- Zr$_2$Zn$_2$GaAl (#187), (11$\bar{2}$0) slab, thickness t = 8.5 Å: r²SCAN-L WF 4.36 eV
- CaLaN$_4$ (#5), $\mathrm{H_{i}}^{×}$ defect, 24-atom host supercell, chemical potentials taken from the elemental phases: LDA (remark: doubtful: it includes the strain energy of another functional's geometry) energy of formation 0.33 eV
- Y5Hf3N8 (R-3m): r2SCAN DOS near E$_F$ (about ±0.4 eV) 0.184 states/eV per atom
- Sr$_5$Sn$_2$, slab cut parallel to the (001) plane, about 8 Å thick, with indium in place of the outermost tin: r2SCAN DOS near E$_F$ (about ±0.2 eV) 0.885 states/eV per atom
- SrAuSbSe$_3$ (#11), (010) slab, thickness t = 4.0 Å: rMS-RPBEl computed E$_g$ 0.00 eV
- Ti4InN2S (Amm2): HSE06 computed E$_g$ 0.00 eV
- Sr$_2$AgGe$_2$ (#12), (001) slab, thickness t = 9.8 Å: HSE06 computed E$_g$ 0.00 eV
- MgIr$_4$ (#87), (110) slab, thickness t = 4.3 Å: HSE06 (remark: doubtful: it includes the strain energy of another functional's geometry) γ$_{surf}$ 2.91 J/m2
- Mg$_2$Rh$_6$C (#225), $\mathrm{B_{C}}$ defect, 1 in every 4 substituted: r²SCAN-L (remark: doubtful: it includes the strain energy of another functional's geometry) substitution energy E$_{sub}$ -0.68 eV
- ScPdIn2 (C2/m): PBEsol (remark: doubtful: it relaxed to a cell whose proportions differ from the given one's by over 8%) formation energy -0.59 eV atom⁻¹
- RuPb2 (I4/mcm): LDA DOS near E$_F$ (about ±0.4 eV) 0.901 states/eV per atom
- Co$_3$Si (#59), (100) slab, thickness t = 5.9 Å: r2SCAN WF 4.86 eV
- VSn$_3$S$_4$Se$_4$ (#10), $\mathrm{Te_{S}}$ defect (next to 3 Sn), 1 in every 8 substituted: r²SCAN+D3(BJ) DOS near E$_F$ (about ±0.4 eV) 0.291 states/eV per atom, near-E$_F$ spin polarization 41.62 %, net magnetic moment of the simulation cell (spin only) 2.073 Bohr magnetons, largest atomic spin magnetic moment 1.365 Bohr magnetons
- Pb$_4$SnS$_5$ (#12), (110) slab, thickness t = 7.8 Å: r²SCAN+rVV10+SOC E$_{vac}$ − E$_{CBM}$ 3.75 eV
- Mg4CdHgZn2Se8 (Pm): MACE-MPA-0 (machine-learned potential) shear modulus (VRH average) 17.35 GPa, VRH-averaged elastic modulus E 46.23 GPa, highest Γ-point phonon frequency of the simulation cell 300.4 1/cm, energy relative to the composition-weighted average of Mg$_2$HgZnSe$_4$ and Mg$_2$CdZnSe$_4$ in their R3m forms -0.143 meV/atom, Poisson's ratio ν$_H$ in the Hill approximation 0.333, longitudinal sound velocity v$_l$ (polycrystalline) 3.925 km/s
- MoCo$_2$ (#194), (10$\bar{1}$0) slab, thickness t = 12.0 Å: PBEsol DOS near E$_F$ (about ±0.2 eV) 1.403 states/eV per atom, near-E$_F$ spin polarization -3.80 %, largest atomic spin magnetic moment 1.161 Bohr magnetons
- Ag$_2$InGaTe$_4$ (#121), (100) slab, thickness t = 6.3 Å: HSE06 γ$_{surf}$ 0.39 J/m2
- Ba2PtPd, (100) film, about 11 Å thick (on the ordered crystal's own axes): HSE06 WF 2.59 eV
- RuFeSi (Cmcm): LDA DOS near E$_F$ (about ±0.2 eV) 1.012 states/eV per atom, near-E$_F$ spin polarization -11.19 %, largest atomic spin magnetic moment 1.486 Bohr magnetons
- SrAg$_3$Al$_2$ (#191), $\mathrm{La_{Sr}}$ defect, with 25% lanthanum: HSE06 DOS near E$_F$ (about ±0.4 eV) 0.429 states/eV per atom
- SrWO4 (P2/c), (010) surface, 5.8 Å film: HSE06 (remark: doubtful: it includes the strain energy of another functional's geometry) γ$_{surf}$ 0.34 J/m2
- Hf$_2$RuAu$_6$ (#12), (001) slab, thickness t = 18.5 Å: PBEsol γ$_{surf}$ 1.62 J/m2
- Ti$_2$V$_2$C$_3$ (#12), (010) slab, thickness t = 6.0 Å: PBEsol WF 3.56 eV
- Mg$_2$YPd$_5$ (#139), $\mathrm{Zn_{Mg}}$ defect, 1 in every 8 substituted: PBEsol substitution energy E$_{sub}$ 0.13 eV